Simulation summary

reaction SiIN(C(CH3)(NCH3))(CH3)* → SiN(C(CH3)(NCH3))(CH3)* + I* on Sc/Si-terminated ScSi(010) (axes c < a < b)
functional: RPBE//rev-vdW-DF2
remark: not checked against measurements; the program warned about an electronic state
energy of reaction with all species adsorbed separately: -1.60 eV

the reaction Rh(acac)(cod)* → Rh(CH3C(O)CHC(CH2)O)(cod)* + H* on Rh(111) precovered with 5.1 H per nm², 1.57 nm² cell, acac: acetylacetonate, cod: 1,5-cyclooctadiene
functional: harmonic transition-state theory on RPBE//rev-vdW-DF2
remark: may be too fast, as any rise to the separated fragments isn't counted; the reactant is unbound in this method, so this means little
log10 of the forward rate constant in s⁻¹ at 200 °C: 8.1
log10 of the forward rate constant in s⁻¹ at 300 °C: 8.9
log10 of the forward rate constant in s⁻¹ at 400 °C: 9.5

c-BN, substitutional P on the N site (PN), neutral charge state, defect density 1×10²⁰ cm⁻³
functional: PBEsol (partly with r2SCAN force constants) + T-matrix and Boltzmann transport
remark: the same calculation in r2SCAN missed its lab check
κL (300 K, boundary MFP 20 nm): 59.1 W m⁻¹ K⁻¹
κL (300 K, boundary MFP 100 nm): 154 W m⁻¹ K⁻¹
κL (300 K, boundary MFP 1000 nm): 323 W m⁻¹ K⁻¹

bare Mo(110) slab, surface Mo atom (bonded to H and 10 Mo; level with the adsorbate-free surface's top heavy atom; one of 4 alike) beside reacted SiH2I2 (split into Si (on Mo), 2 × H (on Mo) and 2 × I (on Mo)), surface coverage 0.89 nm⁻²
functional: r2SCAN on r2SCAN+rVV10 geometries
remark: other products may be lower
Bader atomic charge q(Mo) in the electronic ground state: 0.14 e
net Bader charge of the core-ionized molybdenum atom, core-hole charge included: -0.30 e
highest minus lowest initial-state Mo 3d5/2 core-level shift (CLS) among like atoms: 0.07 eV

AlEt3 adsorbed on amorphous InGaZnO4 with 6.9 OH per nm², coverage 0.86 per nm², intact
functional: r2SCAN+rVV10
remark: one small patch, and a learned potential made the glass; the surface is metastable, as it has a lower form; at best metastable, as a reacted form is lower in r2SCAN+rVV10
d_min(Al_ads-O_surf): 1.90 Å
largest-magnitude change in Al-C bond length on adsorption (signed): 0.043 Å

sinoite (Si2N2O), Al–H complex (Al_Si–H_i), charge -1, spin 1/2, about C1 symmetry, nucleus: H with 2 O at 2.39 to 2.46 Å and 2 N at 2.46 to 2.55 Å, part of the defect and with the most spin
functional: PBEsol on HSE06 geometries
remark: this charge is never the stable one
¹H isotropic hyperfine coupling constant: 1302 MHz
axial component b of the ¹H hyperfine tensor (with A∥ = a + 2b): -0.85 MHz
atomic spin population (Voronoi partitioning): 0.811 electrons

bare W(110) vs. amorphous Si3N4 (4.3 nm⁻² NH2, 4.3 nm⁻² NH), initial uptake of Si2Cl6 with no inhibitor, precursor pressure of 10 Pa
functional: transition-state theory on r2SCAN+rVV10 (no better than guessing on published processes)
remark: this method missed its lab check on sticking probabilities; first steps on ideal surfaces, not a film's selectivity; one patch of a glass that a learned potential made; the slab has a lower form; this approach missed its lab check on selectivity
log10 uptake rate on W(110) minus log10 uptake rate on Si3N4 at 250 °C: 1.6
log10 uptake rate on W(110) minus log10 uptake rate on Si3N4 at 400 °C: 2.5
log10 uptake rate on W(110) minus log10 uptake rate on Si3N4 at 550 °C: 2.6

YAG (Y3Al5O12), Mo interstitial (Mo_i)
functional: DD-RSH-CAM
remark: a lower state may be missing; less sure for a partly filled d or f shell; an unsure finite-size correction; the carriers may be the host's own; a charge may not be stable; the host's gap may be too wide; this method missed its lab check
(6+/5+) thermodynamic transition level above the valence band edge: 1.20 eV
(6+/5+) thermodynamic transition level below the conduction band edge: 6.89 eV

SrNbO3/t-PbZr0.5Ti0.5O3 (P4mm)/SrNbO3 (001) junction with SrO-terminated electrodes at zero bias (short circuit), 17 cation planes thick, ending in (Zr,Ti)O2, ordered alloy, cubic perovskite SrNbO3 strained to fit the film, abrupt single-domain model
functional: LDA on r2SCAN+rVV10 geometries
remark: the same calculation in r2SCAN+rVV10 missed its lab check; sensitive to the k-mesh; carriers spilled into the film in r2SCAN+rVV10, so barriers and fields reflect a pinned band edge, not the interface; includes any change in the interface's bonding
switching-induced shift of the electron injection barrier (P away from minus toward the electrode): 0.77 eV

α-cristobalite SiO2(101) with 4.9 single silanols per nm², N atom (in C4H12N2Si; bonded to 2 C and Si; accepting an H bond from O) of the adsorbed product of the step O-SiH(NMe2)2* + H → O-Si(NMe2)2* + H2 (earlier: SiH(NMe2)3 binds at O-H and loses NMe2 as HNMe2), coverage 0.61 per nm²
functional: r2SCAN on r2SCAN+rVV10 geometries
remark: the product may have lower forms
Bader atomic charge q(N) in the electronic ground state: -1.50 e
net Bader charge of the core-ionized nitrogen atom, core-hole charge included: -1.32 e
Bader electrons gained by the adsorbate upon core-hole creation (overestimates the charge transfer): 0.13

Si3N4 on Si(001), N atom (bonded to 4 Si at 1.83 to 1.95 Å; 5.4 Å from the defect's centre; 0.6 Å into the amorphous Si3N4 from the interface) at a Si vacancy with added 2 H (charge +1; spin moment 1 μB; 3.8 Å into the Si from the interface) in a stack
functional: HSE06
remark: one small model of the interface
IAO atomic charge of nitrogen in the electronic ground state: -0.97 e

vacancy-compensated Gd-doped HfO2 (monoclinic, P21/c) with 12.5% Gd on cation sites and 3.12% vacancies on O sites, in-plane cell vectors of the polar phase's (001) plane scaled by +2% biaxial strain, own orientation of lowest energy, one special quasi-random Hf28Gd4O62 cell
functional: r2SCAN+rVV10
ECN of Gd: 6.6
average bond length lav of Gd: 2.304 Å
ECN of Hf: 6.5
average bond length lav of Hf: 2.120 Å
ECN of O: 3.3
average bond length lav of O: 2.135 Å

H_i defect in amorphous Ga-Zn oxide, cation ratio Ga:Zn = 1:2
functional: r2SCAN
remark: a learned potential made the glass; the activation energy is too high, to judge by measurements
standard deviation over samples of the barrier to long-range migration out of the deepest site, charge state +1: 0.12 eV

P21/c ZrO2 co-doped with 12.5% Gd and 6.25% Ge on the cation sublattice, charge-compensated by vacancies on 3.12% of O sites, fully relaxed Zr26Gd4Ge2O62 supercell, one special quasi-random structure
functional: r2SCAN
remark: not checked against measurements; the polar phase is strongly distorted
total energy difference with respect to the polar Pca2_1 polymorph: -3.9 meV per formula unit

gas-phase dissociative electron attachment e⁻ + AlMeI2 → AlMeI⁻ + I
functional: CCSD(T)//ωB97X-D3(BJ)
remark: not checked against measurements
reaction threshold energy from thermochemistry at 0 K: 1.66 eV

fluorinated monoclinic HfO2(-111) surface at a F coverage of 18.3 nm⁻², ligand transfer F* + TiCl4 → Cl* + TiFCl3, which hands Cl to a top Hf atom (originally bonded to 5 F and 3 O; already with 1 Cl in place of as many F), 1.31 nm² slab cell
functional: rev-vdW-DF2//r2SCAN+rVV10
remark: r2SCAN+rVV10 missed its lab check on barriers; the saddle may be that of another motion; the starting surface has a lower form; the surface is metastable, as it has a lower form
activation energy Ea, referenced to the adsorbed state: 0.35 eV
energy of the TS referenced to the separated reactants: 0.13 eV
reverse barrier height referenced to an intermediate: 0.06 eV

the gas-phase dissociation BH2(NEtMe) → BH(NEtMe) + H
functional: CCSD(T)//ωB97X-D3(BJ)
remark: not checked against measurements
bond dissociation energy at 0 K: 4.52 eV

dissociative ionization of gaseous AlH(SH) into Al(SH) + H⁺ + 2 e⁻ by electron impact
functional: PBE0-D3(BJ)//ωB97X-D3(BJ)
remark: not checked against measurements
reaction threshold energy from thermochemistry at 0 K: 15.46 eV

Si–N bond cleavage by H2O, aided by H2PO4⁻(aq), in the Si(NH2)3-NH2 cluster model of silicon nitride, plus 3 explicit H2O, etchant conc. 1 M, proceeding associatively on a path other than the lowest found
functional: PBE0-D3(BJ)/SMD//B3LYP-D4
remark: this method missed its lab check; ωB97M-V's Si-N barriers are far below those from measured etch rates
maximum Gibbs energy rise from the reactants or any minimum to a later transition state at 25 °C: 34.0 kJ/mol

the gas-phase dissociative electron attachment e⁻ + IrCp(PH3) → Ir(PH3)⁻ + Cp
functional: PBE0-D3(BJ)//ωB97X-D3(BJ)
remark: not checked against measurements; a ground state's spin is unsure
reaction threshold energy from thermochemistry at 0 K: 2.59 eV

amorphous Al2O3 with 7.2 OH/nm², reaction [C2H3O2]* + Ru(tmm)(CO)3 → [C2H3O2]Ru(tmm)(CO)2* + CO (Ru(tmm)(CO)3 = tricarbonyl(trimethylenemethane)ruthenium) at a full inhibitor layer of acetic acid (bound by AcOH + OH* → C2H3O2* + H2O; 5.4 per nm²), in-plane cell area 1.11 nm²
functional: rev-vdW-DF2//r2SCAN+rVV10
remark: not checked against measurements; an unconfirmed saddle; one patch of a glass that a learned potential made; the reference layer relaxed to a lower form; the slab has a lower form
transition-state energy referenced to the reactants at infinite separation: 1.34 eV
activation energy Ea referenced to the adsorbed state: 1.77 eV

binding of Cl⁻ to [PbCl(H2O)3]⁺ in water to give [PbCl2(H2O)] and 2 H2O
functional: DLPNO-CCSD(T)/CBS//B3LYP-D4 plus ωB97M-V/SMD solvation with no outer waters
remark: the same calculation in ωB97M-V/SMD missed its lab check; the method's mean absolute error on like measurements is 9.5 log units
lg K for complex formation at 25 °C: 10.5

H-covered Si(001)-2×1 with rebonded SB steps, reaction GeH2(g) + H* → GeH3* (insertion in a surface bond) at a surface Si atom that is rebonded to a step, 4.73 nm² cell
functional: RPBE//r2SCAN+rVV10
remark: not checked against measurements
Ea (relative to the adsorbed state): 0.09 eV
apparent barrier referenced to separated reactants: -0.29 eV
reverse barrier: 1.39 eV

gaseous C24H54O3Si3 (SMILES CC(C)(C)[Si]1(C(C)(C)C)O[Si](C(C)(C)C)(C(C)(C)C)O[Si](C(C)(C)C)(C(C)(C)C)O1), from the crystal with space group R-3c, 2 formula units per primitive cell
functional: rev-vdW-DF2
dipole moment μ: 0.01 D
d_avg(Si–O): 1.673 Å
d_avg(Si–C): 1.924 Å

the aqueous cleavage of the Si-O bond of Si(CH3)3-OSiH3 (a cluster model of a low-k organosilicate) by water (helped by NH3), 3 further explicit waters, etchant at 1 mol/L, direct path with no adduct
functional: ωB97M-V/C-PCM//B3LYP-D4
remark: this method missed its lab check
ΔGRC relative to isolated reactants (T = 25 °C): 35.5 kJ/mol
Gibbs energy of the transition state relative to the separated reactants (Si-O forms, Si-O breaks and H transfer, 25 °C): 102.6 kJ/mol
ΔG(separated reactants → product complex) at 25 °C: 43.6 kJ/mol

w-GaN:Sb with Sb at 25% of cation sites, fully relaxed, one Ga36Sb12N48 SQS, lowest unconstrained polarization switching pathway found for 48 f.u.
functional: r2SCAN+rVV10
remark: not checked against measurements; the saddle is unconfirmed
ΔEsw (switching barrier): 47.1 meV per formula unit

beta-Si3N4, substitutional C on the Si site (CSi), charge -1, spin 1/2, about C1 symmetry, nucleus: Si with 4 N at 1.72 to 1.75 Å, 2.72 Å from the atom with the most spin
functional: PBEsol on HSE06 geometries
remark: this charge is never the stable one
atomic spin population (Voronoi partitioning): 0.014 electrons

4H-SiC (P63mc), Al on Si's site next to interstitial H, 4H polytype, charge -1, spin 1/2, on the quasi-cubic site of Si, about Cs symmetry, nucleus: Al with 4 C at 1.97 to 1.99 Å, part of the defect, 2.38 Å from the atom with the most spin
functional: PBEsol on HSE06 geometries
remark: this charge is never the stable one
²⁷Al quadrupolar coupling constant: -1.27 MHz
atomic spin population (Voronoi partitioning): 0.009 electrons

H2S adsorbate on a clean TaC(100) substrate, non-dissociative adsorption, θ = 0.78 nm⁻²
functional: r2SCAN+rVV10
sum of the net atomic Bader charges over the adsorbate: 0.03 e
adsorbate-induced work function change: -0.34 eV

gaseous WI⁻, quintet, anion of: tungsten monoiodide
functional: ωB97X-D3(BJ)
remark: a ground state's spin is unsure
Hirshfeld atomic charge of W: -0.58 e
Hirshfeld atomic charge of I: -0.42 e
net Hirshfeld spin population at the W site: 3.89
net Hirshfeld spin population at the I site: 0.11

wurtzite GaN (P63mc), Si on N's site, net spin 0 μB at charge +5 and 1 μB at charge +4
functional: DD-r2SCAN
remark: it has rearranged away from the named sites; one charge is never the lowest (negative U); the same atoms are lower as another defect; an unsure charge correction
(5+/4+) thermodynamic transition level above the valence band edge: 0.88 eV
(5+/4+) thermodynamic transition level below the conduction band edge: 2.81 eV

polar Pca2₁ HfO2 containing La on 12.5% of cation sites together with compensating O-site vacancies on 3.12% of O sites, fully relaxed Hf28La4O62 supercell, one special quasi-random structure
functional: LDA
remark: not checked against measurements; the polar phase is strongly distorted
bulk modulus K (VRH): 214 GPa
shear modulus (Voigt–Reuss–Hill average): 88 GPa